Simulation summary

## defect complex V_O + 2 H near the heterointerface of an amorphous Al<sub>2</sub>O<sub>3</sub> film on amorphous InGaZnO<sub>4</sub>, 0.7 Å into the amorphous InGaZnO4 from interface 2
r²SCAN results
remark: one site in one model; the passivant doesn't stay bonded at the defect; its depth differs with its charge; this method missed its lab check
relaxed O-H bond length, charge +4: 0.973 angstrom
harmonic O–H stretching wavenumber in charge state +4: 3556 cm-1
anharmonic O–H stretch-mode frequency at charge state +4: 3318 cm-1
O-D stretch frequency in the harmonic approximation, charge state +4: 2589 cm-1
O-D stretch frequency including anharmonicity, defect charge +4: 2463 cm-1